DFT results

SnCd3S4 (#6) / TM / electron effective mass 0.53 electron masses
RbTlSc2Te4 (#187) / GAM / hole mass (harmonic mean over directions) 0.445 m_e / shear modulus (Hill average) 14.80 GPa / Young's modulus (Hill average) 37.55 GPa / elastic constant C11 47.31 GPa / elastic constant C12 17.14 GPa
CoPd2Sb8 (P-1) / hybrid DFT (HSE06) / density of states within about 0.4 eV of the Fermi level 0.330 states/eV per atom
Li2TeF6 (P-31c) / HSE06+BSE / binding energy of the lowest direct exciton 1.588 eV / energy of the lowest bright exciton 3.398 eV / refractive index at 589 nm with excitons 1.761
FeCo7 (#225), ε_biax = -2% in the (001) plane / DFT-PBEsol / magnetic moment 1.71 μB per atom
Pb2H6Zn (P21/c) / optB88-vdW / hole mass (harmonic mean over directions) 0.998 m_e / shear modulus (Hill average) 7.55 GPa / Young's modulus (Hill average) 18.78 GPa / Poisson's ratio (Hill average) 0.244
Xe (#69) / rVV10 / calculated band gap 5.53 eV; vs experiment: Xe (solid): band gap = 9.3 eV (direct)
CH3F2NOS (#2), ε_biax = +2% in the (100) plane / HSE06+D3 / calculated band gap 6.95 eV